First-principles data

Calculations on AuCu₂I₃ in P3m1 (uniaxial strain ∥ [11-20]: +2.4%) with PET-OMat-S (machine-learned potential) yield an energy relative to the unstrained cell of 1.521 meV/atom and a uniaxial stress, positive in tension of 0.653 GPa.

With PBEsol, we obtain for CdSSeZn in Pmm2 (under an applied pressure of 1 GPa) a mean electron effective mass of 0.10 electron masses.

Calculations on Cu₂O₄Si in I4₁/amd (+2.4% equibiaxial strain in (001), other strain components zero) with PBE yield a theoretical band gap of 0.00 eV.

Calculations on FeO₆RuSb₂ in C2/m (under an applied pressure of 20 GPa) with PBEsol (remark: doubtful) yield a net magnetic moment of 0.22 μB per atom.